At the r2SCAN+rVV10 level, an unsupported 6-cation-layer (111) slab cleaved from ferroelectric o-HfO₂ (Pca21) (polar axis c, with 1 × (OH⁻ added on the positive face and H⁺ added on the negative face), doped with 1 La for Hf and 1 interstitial H per 45 Å² cell, dopants in the outermost cation layer at the polarization's negative face) (remark: this method missed its lab check) shows an E_seg(La) relative to mid-slab sites (negative if the segregated site is preferred) of -2.459 eV per La. At the r2SCAN+rVV10 level, an unsupported 6-cation-layer (111) slab cleaved from ferroelectric o-Hf₀.₅Zr₀.₅O₂ (Pca21) (c as polar axis, alternating Hf and Zr planes, 1×2 cell, positive face terminated by 2 OH⁻ and negative face by 2 H⁺, 2 La for Hf with 1 O vacancy per cell of 91 Å², dopants in the outermost cation layer on the positive side) (remark: this method missed its lab check; includes a lasting rearrangement of the host) shows an E_seg(La) relative to mid-slab sites (negative if the segregated site is preferred) of -2.336 eV per La. At the r2SCAN on r2SCAN+rVV10 geometries level, a free-standing (110) film of 6 cation layers cut from rutile (P42/mnm) TiO2 (2×1 cell, bare, doped with 1 La for Ti and 1 interstitial H per 38 Å² cell, dopants in the second cation layer) (remark: the same calculation in r2SCAN+rVV10 missed its lab check) shows an E_seg(La) relative to mid-slab sites (negative if the segregated site is preferred) of -0.629 eV per La.